compound & system & method & e²Qq/h (¹⁴N) [MHz] & N↑ − N↓ in the atom's Voronoi cell [electrons] \\
\hline
wurtzite aluminum nitride & pair made of a zirconium-on-aluminum substitution and a zinc-on-aluminum substitution, charge -1, spin 1/2, about Cs symmetry, nucleus: N with 3 Al at 1.84 to 1.87 Å and 1 Zr at 2.13 Å, 2.13 Å from the atom with the most spin, mean of 2 alike & r2SCAN on HSE06 geometries & -0.70 & 0.048 \\